DFT results

crystal, space group, system, functional, remark, result
amorphous oxide with a metal composition of In:Ga:Zn = 2:1:2, -, "Ga atom (neighbours O at 1.81, 1.82, 1.86 and 1.91 Å; nearest metal Ga at 3.20 Å), defect-free, quenched sample 1", r2SCAN ΔSCF, not checked against measurements; a learned potential made the glass, "EB(Ga 2p) − ⟨EB(Ga 2p, defect-free film)⟩ 0.28 eV"
"aqueous conversion of [Ni(NO2)(H2O)4]⁺ (octahedral, triplet, ligand bound by 2 O) to [Ni(NO2)(H2O)5]⁺ (octahedral, triplet, ligand bound by 1 N)", -, "balanced by liquid water; ligand, in any protonation state: nitrite", ωB97M-V/SMD//B3LYP-D4 with 12 explicit outer waters and a learned potential's vibrations, not checked against measurements; unsure by about 10 kJ/mol, "standard Gibbs energy change (ΔG°, 25 °C) 12.0 kJ mol⁻¹"
WSi2 (tungsten disilicide), I4/mmm, "Au diffusion via vacancies, on Si's site, paired with a vacancy of Si", r2SCAN, -, Bader charge of Au in the lowest-energy configuration -0.90 e; magnetic moment of the gold atom in the minimum-energy configuration 0.0 Bohr magnetons; ΔV_rel (ground state) 5.5 Å3; shortest Au-Si distance in the lowest-energy state 2.51 Å; shortest Au-W distance in the lowest-energy state 2.66 Å
gaseous GaH(OH), -, name: hydrido(hydroxo)gallium, ωB97X-D3(BJ), -, zero-point energy EZP 0.506 eV